Simulation summary

When a complex of a Si self-interstitial and Bi on a lattice site in elemental silicon-I (charge +1, Cs symmetry, atom: the defect's Si, with 6 Si and 1 Bi as neighbours) is calculated with RPBE at r²SCAN's lattice, the single-atom (Einstein) wavenumber (stiffest axis, with all other atoms held, 64-site cell, one k-point) is 307 cm-1.
When a missing Rh atom in the fcc Rh(100) surface (non-reconstructed surface) is calculated with RPBE (remark: not checked against measurements), the formation energy (against the bulk) is 0.56 eV.
When an In atom (neighbours O at 2.07, 2.09, 2.15, 2.16 and 2.25 Å; nearest metal Ga at 2.98 Å; 2.73 Å from the defect) at an O vacancy holding two H (charge +1; as two H on metals; the missing O was bonded to 1 In and 3 Zn; nearest metals Zn at 1.8 Å, In at 2.0 Å, Zn at 2.1 Å, Zn at 3.0 Å and Zn at 3.1 Å) in amorphous InGaZnO4 of low density (4.75 g/cm³) is calculated with LAK on r²SCAN geometries (remark: a learned potential made the glass; the structure isn't a minimum in HSE06; this form is never the stable one in HSE06), the net s spin on the atom (in its PAW sphere) is -0.002 electrons, the net p spin on the atom (in its PAW sphere) is -0.002 electrons and the net d spin on the atom (in its PAW sphere) is 0.001 electrons.
We ran DD-RSH-CAM on an As-on-B substitution in hexagonal boron nitride (remark: a charge may not be stable) and found that its zero phonon line (electron capture at charge +1) is 5.14 eV, its relaxation energy (electron capture at charge +1) is 0.94 eV, its mean phonon energy (electron capture at charge +1) is 94 meV, its lower bound on the Huang Rhys factor (electron capture at charge +1) is 10.0, its classical barrier to nonradiative capture (electron capture at charge +1) is 4.69 eV and its emission peak if radiative (electron capture at charge +1) is 4.20 eV.
When heavily scandium-doped ZnO (P63mc, 2.78% of the zinc replaced, 1.2×10²¹ dopant atoms/cm³) (periodic neutral impurities, r2SCAN lattice of the undoped host, spin-orbit coupling neglected) is calculated with HSE06 on r²SCAN geometries (remark: this method missed its lab check), the Fermi level above the valence band edge is 3.628 eV, the rise of the absorption edge is 1.259 eV, the optical effective mass of the electrons is 0.441 m_e and the unscreened plasma energy is 1.92 eV.
We ran ωB97M-V//ωB97X-D3(BJ) on the gas-phase dissociative electron attachment e⁻ + AlMe(CF3) → Al(CF3) + CH3⁻ (remark: not checked against measurements) and found that its thermochemical threshold energy at 0 K is 1.66 eV.
We ran harmonic transition-state theory on optB88-vdW//rev-vdW-DF2 on the decomposition of chemisorbed or physisorbed AlBr<sub>2</sub>I to surface-bound AlBrI and Br on Al/Sc-terminated Al<sub>3</sub>Sc(111) (remark: the same calculation in rev-vdW-DF2 missed its lab check on barriers) and found that its log10 of the forward rate constant in s⁻¹ (200 °C) is 10.4, its log10 of the forward rate constant in s⁻¹ (300 °C) is 10.8, its log10 of the forward rate constant in s⁻¹ (400 °C) is 11.0, its log10 of the backward rate constant in s⁻¹ (300 °C, per site at unit coverages) is 10.0 and its log10 of the reaction probability per collision from the gas (300 °C) is 0.0.
When the initial uptake of tetrakis(dimethylamido)hafnium after the inhibitor acetylacetone (enol) (100 Pa; a layer with a one-molecule gap in each cell wherever it stays) on clean (110) surface of tungsten in comparison with amorphous TiO<sub>2</sub> bearing 4.1 OH per square nanometer (under 10 Pa of precursor) is calculated with transition-state theory on r²SCAN+rVV10 (no better than guessing on published processes) (remark: this method missed its lab check on sticking probabilities; first steps on ideal surfaces, not a film's selectivity; one patch of a glass that a learned potential made; this approach missed its lab check on selectivity; uptake on W(110) is rough), the log10 of the uptake rate on W(110) over that on TiO2 (150 °C) is -3.4.
When the reaction Al-O + NH3 → Al-NH2 + H-O of one molecule with one Al-O bond in amorphous HfAl2O5 (at one 1.83 Å bond picked for a low transition state and for a low product, with the attacked Al bonded to 4 O, and the leaving O to 2 Al and 1 Hf at angles of 109° and 132° to the bond, at the transition state) is calculated with r²SCAN+rVV10 (remark: a learned potential made the glass; other bonds change too), the imaginary wavenumber with the rest of the glass held still is 415 cm-1, the distance from the attacked Al to the leaving O is 2.73 Å, the distance from the attacked Al to the molecule's N is 1.88 Å, the distance from the molecule's N to the transferred H is 1.22 Å and the distance from the leaving O to the transferred H is 1.21 Å.
We ran DLPNO-CCSD(T)/CBS//B3LYP-D4 plus ωB97M-V/SMD solvation on the aqueous reaction HF + H8Si4 (SMILES [SiH2]1[SiH2][SiH2][SiH2]1) → SiH2F(SiH2SiH2SiH3) (undissociated species, c = 1 mol/L, pure H2O as implicit solvent only) (remark: checked against only a few measurements; the continuum hydrates HF too weakly) and found that its Gibbs energy of reaction at 25 °C is -122.6 kJ/mol.
We ran r²SCAN on HSE06 geometries on a complex of a Zn-site vacancy and a Si-on-Zn substitution in zincite (zinc monoxide) (charge +2, spin 1, about Cs symmetry, nucleus: Zn with 4 O at 1.94 to 2.00 Å, 2.0 Å from the atom with the most spin, mean of 2 alike, the lower in isotropic coupling's size of 2 such) and found that its quadrupole coupling eQVzz/h of ⁶⁷Zn is 12.4 MHz and its net spin on the atom (in its Voronoi cell) is 0.013 electrons.
When a C atom (bonded to H, 2 C and Ir; C-C 1.44 Å, C-Ir 2.18 Å; one of 2 alike) of gaseous (1,3-cyclohexadiene)(methylcyclopentadienyl)iridium (Ir(MeCp)(chd)) (isolated molecule) is calculated with RPBE ΔSCF on r²SCAN+rVV10 geometries (remark: its lab check passed, but lacked some of these elements), the core-level C 1s binding energy (from the vacuum level, calibrated to one measured line) is 289.87 eV and the core-level C 1s binding-energy shift (relative to C bonded to 4 H in gaseous CH4) is -0.97 eV.